{"compound": "RbLaS₂(0001) [R3̄m] covered by CdS(111)B [F4̄3m], fit 3", "method": "r2SCAN+rVV10", "work of separation [J/m²]": 0.827, "shortest distance across [Å]": 2.38, "interface dipole [eV]": 3.81}
{"compound": "Bi(0001) [R3̄m] covered by Pd₃Sn(110) [Pm3̄m]", "method": "r2SCAN+rVV10", "work of separation [J/m²]": 2.04, "shortest distance across [Å]": 2.78, "contact potential [eV]": 0.195}
{"compound": "In₂O₃(100) [Ia3̄] covered by NbN(100) [Fm3̄m]", "method": "r2SCAN+rVV10", "remark": "this method failed a lab check: work of separation", "work of separation [J/m²]": 1.64}
{"compound": "NaYS₂(101̄4) [R3̄m] covered by Ag₂SO₄(011) [Fddd]", "method": "r2SCAN+rVV10", "work of separation [J/m²]": 0.950, "shortest distance across [Å]": 2.23, "interface dipole [eV]": 0.863}
{"compound": "R-3 MgTiO3(01-12) on R-3m SrCN2(01-12)", "method": "r2SCAN+rVV10", "work of separation [J/m²]": 0.946, "shortest distance across [Å]": 2.15, "interface dipole [eV]": 1.03}
{"compound": "GaBO₃(101̄4) [R3̄c] covered by Re(101̄0) [P6₃/mmc]", "method": "r2SCAN+rVV10", "remark": "this method failed a lab check: work of separation", "work of separation [J/m²]": 1.29}
{"compound": "Pm-3n Nb3Pt(100) on Fm-3m Cu(100)", "method": "r2SCAN+rVV10", "work of separation [J/m²]": 4.06, "shortest distance across [Å]": 2.54, "contact potential [eV]": -0.0630}
{"compound": "BaAgSb(0001) [P6₃/mmc] covered by Ba₂PCl(0001) [R3̄m], fit 3", "method": "r2SCAN+rVV10", "work of separation [J/m²]": 0.463, "shortest distance across [Å]": 3.09, "interface dipole [eV]": 1.19}
{"compound": "InP(111)B [F4̄3m] covered by LaSeF(0001) [P6₃/mmc], fit 2", "method": "r2SCAN+rVV10", "work of separation [J/m²]": 0.889, "shortest distance across [Å]": 2.27, "interface dipole [eV]": -1.35}
{"compound": "KSmS₂(101̄4) [R3̄m] covered by KI(110) [Fm3̄m]", "method": "r2SCAN+rVV10", "work of separation [J/m²]": 0.311, "shortest distance across [Å]": 3.15, "interface dipole [eV]": -0.278}
{"compound": "Fm-3m Rb2PtCl6(100) on R-3c Al2O3(01-12)", "method": "r2SCAN+rVV10", "work of separation [J/m²]": 0.292, "shortest distance across [Å]": 2.72, "interface dipole [eV]": -0.965}
{"compound": "RuAl(110) [Pm3̄m] covered by Cu(110) [Fm3̄m]", "method": "r2SCAN+rVV10", "work of separation [J/m²]": 3.52, "shortest distance across [Å]": 2.37, "contact potential [eV]": -0.381}